Within HSE06@PBE, the (100) surface of β-Li2SO4 (P21/c) (8.1 Å film) is found to have a valence band maximum below the vacuum level of 8.47 eV. In experiments on CdSe (wurtzite, P63mc), the ionisation energy is 6.62 eV (photothreshold). the (10-10) hexagonal CdSe surface (t_film = 15.2 Å) was studied in DFT (r2SCAN), where its valence band maximum below the vacuum level equals 5.99 eV. Within HSE06@PBE, a two-dimensional crystal of PbSe (#63) (2-layer stack) is found to have a valence band maximum below the vacuum level of 4.79 eV. Within r2SCAN+D3(BJ)-ATM, the (110) antifluorite Rb2Se surface (#225) (t_film = 11.5 Å) is found to have a valence band maximum below the vacuum level of 3.44 eV.